Computed values

## PdAg2F6 (P-31m, No. 162), neutral point defect Pd_Ag, 27-atom cell
HISS results
computed width of the largest electronic gap close to E_F: 1.401 eV
computed highest occupied to lowest unoccupied eigenvalue gap: 0.000 eV
net magnetic moment of the simulation cell (spin only): 1 μB
maximum atom-resolved spin moment: 1.580 μB